DFT results

- PdAu₆Zn₅ in Cmmm: DFT (r2SCAN) lightness (L*) 84, a* (CIELAB colour) 5, CIE b* 5, chroma C* 7
- Mg2AlSi in P21/m: DFT (r2SCAN) V_zz(Al) -1.32 ×10²¹ V/m², η of the EFG at Al 0.73, Al quadrupolar coupling magnitude 4.68 MHz, highest pure quadrupole resonance frequency of aluminum 1.29 MHz, V_zz(Si) -1.17 ×10²¹ V/m², η of the EFG at Si 0.89